Computed values

* amorphous InGaZnO4 (cooled at 270 K/ps), O atom (bonded to 2 In and 1 Ga; 2.59 Å from the defect) at interstitial H (charge -1; as a hydroxyl; nearest metals Ga at 2.4 Å, In at 2.5 Å, Zn at 2.5 Å, In at 2.8 Å and In at 2.8 Å): LAK on r2SCAN geometries (remark: such values missed their lab check; a learned potential made the glass; metals trap two of the electrons, and in HSE06 such forms are almost never as stable as charge +1; includes a lasting rearrangement of the glass) C_Q(¹⁷O) 4.66 MHz